Calculated properties

amorphous oxide of Ga and Zn in the atomic ratio 1:1, O atom (bonded to 1 Ga and 2 Zn; 3.73 Å from the defect) at interstitial H (charge -1; as a hydroxyl; nearest metals Zn at 2.4 Å, Ga at 2.5 Å, Ga at 2.6 Å, Zn at 2.6 Å and Ga at 2.9 Å) by LAK on r²SCAN geometries (remark: such values missed their lab check; a learned potential made the glass; metals trap two of the electrons) -> quadrupole coupling C_Q of ¹⁷O 4.69 MHz
amorphous In-Zn oxide (In:Zn = 5:1), O atom (bonded to 3 In at 2.08 to 2.10 Å) (the higher in coupling of 2 such), defect-free, quenched sample 3 by LAK on r²SCAN geometries (remark: such values missed their lab check; a learned potential made the glass; the sign means little, as η is near 1) -> quadrupole coupling C_Q of ¹⁷O 2.52 MHz
amorphous oxide of In and Ga in the atomic ratio 1:2, O atom (bonded to 2 In and 2 Ga at 1.91 to 2.48 Å), defect-free, quenched sample 7 by LAK on r²SCAN geometries (remark: such values missed their lab check; a learned potential made the glass) -> quadrupole coupling C_Q of ¹⁷O 3.09 MHz
amorphous oxide with a metal composition of In:Ga:Zn = 1:2:1, O atom (bonded to 1 In and 3 Ga; 3.38 Å from the defect) at an O vacancy with one H 2.3 Å away (charge -1; as H on metal; the missing O was bonded to 1 In, 2 Ga and 1 Zn; the metals nearest to the vacant site are Ga at 1.6 Å, In at 1.7 Å, Ga at 2.5 Å, Zn at 2.6 Å and In at 3.7 Å) by LAK on r²SCAN geometries (remark: such values missed their lab check; a learned potential made the glass; metals trap two of the electrons, and in HSE06 such forms are almost never as stable as charge +1) -> quadrupole coupling C_Q of ¹⁷O 3.77 MHz
amorphous oxide of In and Ga in the atomic ratio 1:5, O atom (bonded to 3 Ga; 1.77 Å from the defect) at interstitial H (charge -1; as a hydroxyl; nearest metals Ga at 2.4 Å, Ga at 2.5 Å, In at 2.6 Å, Ga at 3.0 Å and Ga at 3.1 Å) by HSE06 on r²SCAN geometries (remark: such values missed their lab check; a learned potential made the glass; metals trap two of the electrons, and in HSE06 such forms are almost never as stable as charge +1) -> quadrupole coupling C_Q of ¹⁷O 4.42 MHz
amorphous oxide of In and Zn in the atomic ratio 1:5, O atom (bonded to 4 Zn; 3.55 Å from the defect) at interstitial H (charge +1; as a hydroxyl; nearest metals Zn at 2.3 Å, Zn at 2.4 Å, Zn at 2.5 Å, Zn at 2.6 Å and Zn at 3.1 Å) by r²SCAN (remark: such values missed their lab check; a learned potential made the glass) -> quadrupole coupling C_Q of ¹⁷O -1.16 MHz, field-gradient asymmetry η 0.10
amorphous oxide with a metal composition of In:Ga:Zn = 2:1:3, O atom (bonded to 2 In, 1 Ga and 1 Zn; 3.62 Å from the defect) at interstitial H (charge +1; as a hydroxyl; nearest metals In at 2.5 Å, In at 2.6 Å, Ga at 2.6 Å, Zn at 2.7 Å and In at 2.7 Å) by LAK on r²SCAN geometries (remark: such values missed their lab check; a learned potential made the glass) -> quadrupole coupling C_Q of ¹⁷O 2.14 MHz
amorphous oxide with a metal composition of In:Ga:Zn = 2:3:1, O atom (bonded to 1 In, 1 Ga and 1 Zn; 3.83 Å from the defect) at an O vacancy (charge 0; the missing O was bonded to 2 In and 1 Ga; nearest metals Ga at 1.5 Å, In at 1.7 Å, In at 2.5 Å, Ga at 2.8 Å and Zn at 3.1 Å) by LAK on r²SCAN geometries (remark: such values missed their lab check; a learned potential made the glass) -> quadrupole coupling C_Q of ¹⁷O -5.05 MHz
amorphous oxide of In and Ga in the atomic ratio 2:1, O atom (bonded to 2 In and 1 Ga; to 2 In and 2 Ga without the defect; 2.49 Å from the defect) at interstitial H (charge -1; as H on metal; nearest metals Ga at 1.6 Å, In at 2.3 Å, In at 2.9 Å, In at 3.5 Å and In at 3.6 Å) by LAK on r²SCAN geometries (remark: such values missed their lab check; a learned potential made the glass; usually not the lowest form at this charge; includes a lasting rearrangement of the glass) -> quadrupole coupling C_Q of ¹⁷O 4.35 MHz
amorphous In-Ga-Zn oxide (In:Ga:Zn = 1:1:2), O atom (bonded to 2 In and 2 Zn; 3.92 Å from the defect) at an O vacancy with one H 3.1 Å away (charge -1; as H on metal; the missing O was bonded to 2 Ga and 1 Zn; the metals nearest to the vacant site are In at 1.8 Å, Zn at 2.1 Å, Ga at 2.7 Å, In at 3.0 Å and Ga at 3.1 Å) by r²SCAN (remark: such values missed their lab check; a learned potential made the glass; it may ionize in a larger cell; metals trap two of the electrons, and in HSE06 such forms are almost never as stable as charge +1) -> quadrupole coupling C_Q of ¹⁷O 1.03 MHz, field-gradient asymmetry η 0.51
amorphous In-Ga-Zn oxide (In:Ga:Zn = 4:2:3), O atom (bonded to 3 In and 1 Zn; 3.40 Å from the defect) at an O vacancy holding one H (charge -1; as H on metal; the missing O was bonded to 2 In and 1 Ga; nearest metals In at 1.8 Å, In at 1.8 Å, Ga at 2.1 Å, In at 3.1 Å and Ga at 3.2 Å) by LAK on r²SCAN geometries (remark: such values missed their lab check; a learned potential made the glass; it may ionize in a larger cell; metals trap two of the electrons, and in HSE06 such forms are almost never as stable as charge +1) -> quadrupole coupling C_Q of ¹⁷O 2.42 MHz
amorphous oxide of In and Zn in the atomic ratio 2:1, O atom (bonded to 3 In; 2.68 Å from the defect) at an O vacancy holding one H (charge +1; as H on metal; the missing O was bonded to 4 In; nearest metals In at 1.9 Å, In at 2.4 Å, In at 2.4 Å, In at 2.8 Å and Zn at 3.5 Å) by r²SCAN (remark: such values missed their lab check; a learned potential made the glass) -> quadrupole coupling C_Q of ¹⁷O 4.25 MHz, field-gradient asymmetry η 0.12